HfSn2S4 in Pnma; r2SCAN+rVV10; lightest principal electron mass 0.24 m0; electron effective mass in the heaviest direction 11.3 m0; energy separation to the next conduction band at the CBM 0.08 eV; smallest vertical gap to the next band up among states near the conduction band edge 0.00 eV; absolute CBM offset between spin channels 0.00 eV; hole effective mass in the lightest direction 0.53 m0
TaRuP in F-43m; r²SCAN; lightest principal electron mass 0.31 m0; electron effective mass in the heaviest direction 0.31 m0; energy separation to the next conduction band at the CBM 1.61 eV; smallest vertical gap to the next band up among states near the conduction band edge 1.49 eV; absolute CBM offset between spin channels 0.00 eV; hole effective mass in the lightest direction 0.65 m0
KNbS2 in P-6m2; r2SCAN+rVV10; lightest principal electron mass 0.65 m0; electron effective mass in the heaviest direction 1.29 m0; energy separation to the next conduction band at the CBM 0.74 eV; smallest vertical gap to the next band up among states near the conduction band edge 0.62 eV; absolute CBM offset between spin channels 0.00 eV; hole effective mass in the lightest direction 0.39 m0
Tl2PtI6 in P21/c; r2SCAN+rVV10; lightest principal electron mass 0.58 m0; electron effective mass in the heaviest direction 0.66 m0; electron DOS mass 0.91 m0; energy separation to the next conduction band at the CBM 0.98 eV; smallest vertical gap to the next band up among states near the conduction band edge 0.00 eV; absolute CBM offset between spin channels 0.00 eV
YWB4 in Pbam; r2SCAN+rVV10; lightest principal electron mass 0.41 m0; electron effective mass in the heaviest direction 0.71 m0; energy separation to the next conduction band at the CBM 0.47 eV; smallest vertical gap to the next band up among states near the conduction band edge 0.11 eV; absolute CBM offset between spin channels 0.00 eV; hole effective mass in the lightest direction 0.15 m0
hafnia (HfO2) in Pbcn; a calculation of effective masses (r2SCAN on HSE06's structure, without spin-orbit coupling); lightest principal electron mass 0.76 m0; electron effective mass in the heaviest direction 1.43 m0; electron DOS mass 1.71 m0; energy separation to the next conduction band at the CBM 0.20 eV; smallest vertical gap to the next band up among states near the conduction band edge 0.00 eV; absolute CBM offset between spin channels 0.00 eV